Computed values

compound	space group	functional	electronic DOS in a window of about ±0.2 eV centered on the Fermi energy [states/eV per atom]
Hf₅CN₄	I4/m	r²SCAN	0.256